Calculated properties

## triclinic K1 Np1 O8 S2 in P-1
r²SCAN results
formation energy from the elements: -2.20 eV atom⁻¹